Within DLPNO-CCSD(T)/CBS//B3LYP-D4 plus ωB97M-V/SMD solvation, joint attack of aqueous HF and H₃O⁺ on cluster-modeled low-k organosilicate (SiF₃-CH₃) with Si-C bond rupture (3 further explicit waters, etchant at 1 mol/L, its parts already together, associative path) (remark: this method missed its lab check) is found to have a Gibbs energy of activation at 25 °C taken as the largest increase from the reactants or any preceding minimum of 158.2 kJ mol⁻¹ and a log10 of the pseudo-first-order Eyring rate constant per bond in s⁻¹ at 25 °C and 1 mol/L preassociated etchant of -14.9. Within PBE0-D3(BJ)/SMD//B3LYP-D4, Zr–O bond cleavage in Zr(OH)₂F-OZr(OH)₃ (a cluster model of ZrO₂) by HF together with H₃O⁺ in aqueous solution (3 further explicit waters, etchant at 1 mol/L, its parts already together, a path on which the metal first binds the new group) (remark: this method missed its lab check; the metal has fewer neighbors than in many solids, so may react far more easily than its film; the metal may hold too few waters; ωB97M-V's barriers on metals are below measured ones; forms with a further bridge, which can be much lower, were left out) is found to have a Gibbs energy of activation at 25 °C taken as the largest increase from the reactants or any preceding minimum of 51.6 kJ mol⁻¹ and a log10 of the pseudo-first-order Eyring rate constant per bond in s⁻¹ at 25 °C and 1 mol/L preassociated etchant of 3.7. the aqueous oxidation of the Si-Si bond of Si(OSiH3)2(SiH3)-SiH3 (a cluster model of silicon under its native oxide) by peracetic acid (3 further explicit waters, etchant at 1 mol/L, multistep oxidation) was studied in PBE0-D3(BJ)/SMD//B3LYP-D4 (remark: this method missed its lab check), where its Gibbs energy of activation at 25 °C taken as the largest increase from the reactants or any preceding minimum equals 81.4 kJ mol⁻¹ and its log10 of the Eyring rate constant per bond (s⁻¹) at 25 °C and 1 M etchant equals -1.5. the aqueous oxidation of the Si-H bond of Si(AsH2)(SiH3)(OH)-H (a cluster model of silicon with arsenic) by H2O2 (3 further explicit waters, etchant at 1 mol/L, multistep oxidation) was studied in LC-ωPBE-D3(BJ)/SMD//B3LYP-D4 (remark: this method missed its lab check), where its Gibbs energy of activation at 25 °C taken as the largest increase from the reactants or any preceding minimum equals 142.0 kJ mol⁻¹ and its log10 of the Eyring rate constant per bond (s⁻¹) at 25 °C and 1 M etchant equals -12.1. the [B(OH)₂F-OSiH₃]⁻ + OH⁻ reaction (B–O bond cleavage, aqueous, cluster model of borosilicate glass) (3 further explicit waters, etchant at 1 mol/L, dissociative path) was studied in PBE0-D3(BJ)/SMD//B3LYP-D4 (remark: this method missed its lab check; continuum solvation is poor at so high a charge), where its Gibbs energy of activation at 25 °C taken as the largest increase from the reactants or any preceding minimum equals 74.2 kJ mol⁻¹ and its log10 of the Eyring rate constant per bond (s⁻¹) at 25 °C and 1 M etchant equals -0.2. F⁻ attack on a Ge(SiH₃)F₂-SiH₃ cluster representing SiGe with Ge–Si bond rupture in aqueous medium (3 further explicit waters, etchant at 1 mol/L, an alternative to the lowest path found, associative path) was studied in r²SCAN-D4/SMD//B3LYP-D4 (remark: this method missed its lab check; rough, as a constrained structure stands in for a saddle; ωB97M-V's barriers for Ge and SiGe are far above those from measured etch rates), where its Gibbs energy of activation at 25 °C taken as the largest increase from the reactants or any preceding minimum equals 133.5 kJ mol⁻¹. the cleavage of the Si–O bond by HF in water for the Si(OH)₃-OSiH₃ cluster model of SiO₂ (no further explicit waters, etchant at 1 mol/L, associative path) was studied in PBE0-D3(BJ)/SMD//B3LYP-D4 (remark: this method missed its lab check), where its Gibbs energy of activation at 25 °C taken as the largest increase from the reactants or any preceding minimum equals 97.9 kJ mol⁻¹ and its log10 of the Eyring rate constant per bond (s⁻¹) at 25 °C and 1 M etchant equals -4.4. Within r²SCAN-D4/SMD//B3LYP-D4, the aqueous cleavage of the Si-N bond of Si(NHSiH3)F2-NHSiH3 (a cluster model of silicon nitride) by HF with H3O⁺ (3 further explicit waters, etchant at 1 mol/L, its parts already together, an alternative to the lowest path found, associative path) (remark: this method missed its lab check; ωB97M-V's Si-N barriers are far below those from measured etch rates) is found to have a Gibbs energy of activation at 25 °C taken as the largest increase from the reactants or any preceding minimum of 48.5 kJ mol⁻¹.